DFT results

r²SCAN run on NiPt2Co (I4/mmm, no. 139), (100) face, 5.7 Å film finished: average nearest-neighbor distance ⟨dNN⟩ = 2.594 Å, film thickness (nucleus to nucleus) = 3.792 Å, minimum atomic pair distance r_min = 2.560 Å
HSE06 run on ScB4 (P4/mbm) (remark: doubtful: it includes the strain energy of another functional's geometry) finished: E_form = -0.5 eV/atom
HSE06 run on ordered Ba0.5Ca0.5 (P4/nmm, no. 129), (100) face, 11.7 Å film finished: electronic density of states near the Fermi level (within about 0.2 eV) = 1.009 states/eV per atom
HSE06 run on Bi3SbS6 (Cmc2_1, no. 36), (110) face, 8.5 Å film finished: surface energy per unit area = 0.1 J/m^2
HSE06 run on RuHf2Ge2 (P4/mbm, no. 127) finished: calculated band gap = 0.0 eV
r²SCAN run on ZnHgCdS3 (P2_1, no. 4), (100) face, 6.0 Å film finished: surface energy per unit area = 0.4 J/m^2
r²SCAN run on In3CuPd2La3 (P31m, no. 157), neutral In vacancy (VIn), 27-atom cell finished: average nearest-neighbor outward relaxation at the defect site = 0.026 Å, largest host-atom relaxation distance = 0.201 Å
LDA run on Ni3Pb2S2 (R-3m), neutral S vacancy, 28-atom cell, from the pure elements finished: formation enthalpy = 2.9 eV
PBEsol+DMFT run on double perovskite PtCoLa2O6, Bi-on-Co substitution (BiCo), 1 in 4 finished: maximum dynamically screened moment of a d shell in the paramagnetic state = 2.813 μB, largest instantaneous d-shell moment m_inst = 2.855 μB
PBEsol+DMFT run on Al3W (Pmm2, no. 25), Mn-on-W substitution (MnW), 1 in 8 finished: maximum dynamically screened moment of a d shell in the paramagnetic state = 2.417 μB, largest instantaneous d-shell moment m_inst = 2.845 μB
LDA run on ZnNiTi4 (P4/mmm, no. 123), (110) face, 6.3 Å film finished: workfunction = 3.6 eV
HSE06 run on Nb2LuLaO8 (P2, no. 3), neutral Nb vacancy (VNb) (6-fold site), 24-atom cell finished: calculated largest energy gap near the Fermi level = 1.879 eV, calculated highest occupied to lowest unoccupied eigenvalue gap = 0.000 eV, total spin magnetic moment of the cell = 5 μB, largest local spin magnetic moment μ_spin = 1.188 μB